LaMnSi3 (I4mm), double counting: fixed, kelvin: 600
functional: PBEsol+DMFT at 600 K with a fixed double counting
share of the density of states projected onto magnetic ions at the poorer gap edge in dynamical mean-field theory (0 if there is no gap or a wide band sets it): 0.0 %